Computed values

Cu2Ga3 (space group No. 164) was studied in G0W0@r2SCAN, where its hot-electron lifetime at 2 eV (G0W0) equals 11.4 fs, its mean free path for inelastic scattering of 2 eV electrons at the G0W0 level equals 14.9 nm, its mean free path for inelastic scattering of 5 eV electrons at the G0W0 level equals 3.82 nm, its G0W0 quasiparticle lifetime of holes 2 eV below the Fermi level equals 14.8 fs and its inelastic mean free path (IMFP) of 2 eV holes from G₀W₀ equals 13.1 nm.

YPt2Ge (space group Pnma) was studied in G0W0@r2SCAN, where its hot-electron lifetime at 2 eV (G0W0) equals 10.3 fs, its mean free path for inelastic scattering of 2 eV electrons at the G0W0 level equals 2.5 nm, its mean free path for inelastic scattering of 5 eV electrons at the G0W0 level equals 0.7 nm, its G0W0 quasiparticle lifetime of holes 2 eV below the Fermi level equals 9.6 fs and its inelastic mean free path (IMFP) of 2 eV holes from G₀W₀ equals 1.7 nm.

Within G0W0@r2SCAN, ScRh4In3 (space group I4/mmm) is found to have a hot-electron lifetime at 2 eV (G0W0) of 8.2 fs, a mean free path for inelastic scattering of 2 eV electrons at the G0W0 level of 3.0 nm, a mean free path for inelastic scattering of 5 eV electrons at the G0W0 level of 1.5 nm, a G0W0 quasiparticle lifetime of holes 2 eV below the Fermi level of 8.5 fs and an inelastic mean free path (IMFP) of 2 eV holes from G₀W₀ of 1.8 nm.

Ca3Pd (space group No. 62) was studied in G0W0@r2SCAN, where its hot-electron lifetime at 2 eV (G0W0) equals 3.6 fs, its mean free path for inelastic scattering of 2 eV electrons at the G0W0 level equals 0.6 nm, its mean free path for inelastic scattering of 5 eV electrons at the G0W0 level equals 0.1 nm, its G0W0 quasiparticle lifetime of holes 2 eV below the Fermi level equals 3.0 fs and its inelastic mean free path (IMFP) of 2 eV holes from G₀W₀ equals 1.1 nm.